DFT results

HSE06 gives Ni substituting for Ir in L12 TiIr3 (space group Pm-3m) (1 in 24) a mean density of states in a window of roughly ±0.4 eV centred on EF of 0.505 states/eV per atom.

HSE12s gives Ti₅In₃ (space group Cmmm, orthorhombic) a mean density of states in a window of roughly ±0.4 eV centred on EF of 0.768 states/eV per atom.

HSE06 gives a neutral vacancy on the lanthanum sublattice (V_La) (next to 1 La, 12 Pt and 3 Zn) in La₃Pt₈Zn (space group Cm, monoclinic) (simulation box of 36 atoms) a mean density of states in a window of roughly ±0.4 eV centred on EF of 0.393 states/eV per atom.

PBEsol gives a substitutional silver impurity at the rhodium site (Ag_Rh) in TaRhSi (space group Pnma, orthorhombic) (doped with 12.5% silver) a mean density of states in a window of roughly ±0.4 eV centred on EF of 0.390 states/eV per atom.

r²SCAN predicts that Ca₆GaAu₇ (space group P1, triclinic) (middle one of the dopant pairs) has a mean density of states in a window of roughly ±0.4 eV centred on EF of 0.457 states/eV per atom.

HSE06 predicts that Cu₂In₂Sb (space group C2/m, monoclinic) has a mean density of states in a window of roughly ±0.4 eV centred on EF of 0.319 states/eV per atom.

r²SCAN predicts that a substitutional gadolinium impurity at the ruthenium site (Gd_Ru) in modified-fluorite ruthenium(IV) oxide (1 out of 8) has a mean density of states in a window of roughly ±0.4 eV centred on EF of 0.386 states/eV per atom, a spin polarization near the Fermi level of -31.05 %, a net μ_spin per cell of 9.641 Bohr magnetons and a highest spin moment of any atom of 6.894 Bohr magnetons.

mBEEF predicts that a substitutional tungsten impurity at the molybdenum site (W_Mo) in MoCu (space group P4/mmm, tetragonal) (1 out of 16) has a mean density of states in a window of roughly ±0.4 eV centred on EF of 0.671 states/eV per atom.

r2SCAN+rVV10 predicts that Fe₃Co₇Pd₂ (space group Pmmm, orthorhombic) has a mean density of states in a window of roughly ±0.4 eV centred on EF of 0.725 states/eV per atom, a spin polarization near the Fermi level of -63.70 % and a highest spin moment of any atom of 3.069 Bohr magnetons.

HSE06 gives Sc₅Ge₂Te₂ (space group Cmce, orthorhombic) a mean density of states in a window of roughly ±0.4 eV centred on EF of 0.634 states/eV per atom.

HSE06 predicts that La3In5 (space group Cmcm) has a mean density of states in a window of roughly ±0.4 eV centred on EF of 0.567 states/eV per atom.

LDA+U gives delafossite PtCoO₂ a mean density of states in a window of roughly ±0.4 eV centred on EF of 0.200 states/eV per atom.

In experiments on SrFeO3 (Pm-3m), the ordered moment is 2.7 μB (perovskite, for Fe, 77 K, helical spin structure). WC predicts that cubic strontium ferrate(IV) has a mean density of states in a window of roughly ±0.4 eV centred on EF of 0.239 states/eV per atom, a spin polarization near the Fermi level of -29.39 % and a highest spin moment of any atom of 2.903 Bohr magnetons.

BEEF-vdW predicts that Pb substituting for Ag in AgCu4Al3 (space group Pmma) (1 in 4) has a mean density of states in a window of roughly ±0.4 eV centred on EF of 0.239 states/eV per atom.

PBEsol predicts that a substitutional tin impurity at the silicon site (Sn_Si) (site 13 of 13) in Ge₂Si₁₃C (space group Cm, monoclinic) (1 out of 39) has a mean density of states in a window of roughly ±0.4 eV centred on EF of 0.081 states/eV per atom.

HSE12s gives a substitutional rhenium impurity at the tungsten site (Re_W) in WMo₂Cr (space group P4mm, tetragonal) (1 out of 8) a mean density of states in a window of roughly ±0.4 eV centred on EF of 0.401 states/eV per atom.

BEEF-vdW gives Hf6GaSb2 (space group P-62m) a mean density of states in a window of roughly ±0.4 eV centred on EF of 0.410 states/eV per atom.

PBEsol predicts that a neutral vacancy on the strontium sublattice (V_Sr) in SrLaRh₂N₂ (space group P4̄m2, tetragonal) (simulation box of 24 atoms) (remark: doubtful) has a mean density of states in a window of roughly ±0.4 eV centred on EF of 0.413 states/eV per atom.

rVV10 predicts that Ta₆GeSe₁₁ (space group P31m, trigonal) (middle one of the dopant pairs) has a mean density of states in a window of roughly ±0.4 eV centred on EF of 0.728 states/eV per atom and an E(pair) − E(isolated defects) of -0.055 eV.

optB88-vdW gives a neutral Nb-on-Ti antisite (next to 6 N) in Ti2Nb2CN3 (space group P4/mmm) (32-atom cell) a mean density of states in a window of roughly ±0.4 eV centred on EF of 0.447 states/eV per atom.

LDA predicts that RhAg₈ (space group I4/mmm, tetragonal) has a mean density of states in a window of roughly ±0.4 eV centred on EF of 0.471 states/eV per atom.

LDA gives a substitutional tin impurity at the gallium site (Sn_Ga) in B2 CoGa (space group Pm3̄m, cubic) (1 out of 16) a mean density of states in a window of roughly ±0.4 eV centred on EF of 0.662 states/eV per atom, a spin polarization near the Fermi level of 1.52 %, a net μ_spin per cell of 0.718 Bohr magnetons and a highest spin moment of any atom of 0.052 Bohr magnetons.

HSE12s gives Ta (space group Pm-3n) (remark: doubtful: the average over energy may be far from the value at the Fermi level itself, and can even change the other way) a mean density of states in a window of roughly ±0.4 eV centred on EF of 0.664 states/eV per atom.

PBEsol gives a substitutional molybdenum impurity at the titanium site (Mo_Ti) in TiCoNiGa (space group F4̄3m, cubic) (1 out of 8) a mean density of states in a window of roughly ±0.4 eV centred on EF of 0.891 states/eV per atom, a spin polarization near the Fermi level of -5.90 %, a net μ_spin per cell of 3.934 Bohr magnetons and a highest spin moment of any atom of 0.638 Bohr magnetons.

optB88-vdW gives Ag substituting for Au in Sr8RhAu2 (space group C2/m) (1 in 6) a mean density of states in a window of roughly ±0.4 eV centred on EF of 0.665 states/eV per atom.

r²SCAN predicts that a neutral vacancy on the tungsten sublattice (V_W) (next to 4 Ti and 4 W) in TiW (space group Pmmn, orthorhombic) (simulation box of 32 atoms) has a mean density of states in a window of roughly ±0.4 eV centred on EF of 1.106 states/eV per atom.

r²SCAN gives Pt4Zn2CdAl (space group Amm2) (remark: doubtful) a mean density of states in a window of roughly ±0.4 eV centred on EF of 0.227 states/eV per atom.

r2SCAN+SOC predicts that a substitutional indium impurity at the tin site (In_Sn) in U₂Fe₂Sn (space group P4/mbm, tetragonal) (doped with 25% indium) (remark: doubtful: the average over energy may be far from the value at the Fermi level itself, and can even change the other way) has a mean density of states in a window of roughly ±0.4 eV centred on EF of 1.359 states/eV per atom.

PBEsol gives a substitutional bismuth impurity at the phosphorus site (Bi_P) in Nb₅B₂P (space group Fmmm, orthorhombic) (1 out of 4) a mean density of states in a window of roughly ±0.4 eV centred on EF of 0.316 states/eV per atom.

mBEEF gives a substitutional magnesium impurity at the tin site (Mg_Sn) in BaAg₂GaSn (space group P4/nmm, tetragonal) (doped with 25% magnesium) (remark: doubtful) a mean density of states in a window of roughly ±0.4 eV centred on EF of 0.458 states/eV per atom.

PBEsol gives Sr3Cu2Ga7 (space group C2/m) a mean density of states in a window of roughly ±0.4 eV centred on EF of 0.382 states/eV per atom.

HSE06 predicts that a neutral Zn-on-Ni antisite (site 1 of 2) in MnNi6Zn (space group P-6m2) (24-atom cell) has a mean density of states in a window of roughly ±0.4 eV centred on EF of 0.286 states/eV per atom, a spin polarization near the Fermi level of -24.13 %, a net μ_spin per cell of 22.66 Bohr magnetons and a highest spin moment of any atom of 3.910 Bohr magnetons.